| Formula | Symmetry | System | Method | Density of states within about 0.4 eV of the Fermi energy [states/eV per atom] |
|---|---|---|---|---|
| CaPd4Sb3Sr2 | C222 | In substituting for Pd (site 2 of 3), 1 of 12 replaced | vdW-DF2 | 0.419 |
| AgCuLaZn3 | P-6m2 | neutral interstitial He atom, cell size N_atoms = 36 | BEEF-vdW | 0.462 |
| Al3Cu2 | P-3m1 | Ga substituting for Cu, 1 of 12 replaced | WC | 0.297 |
| TiCuAl4 | I4/mmm | - | LDA | 0.814 |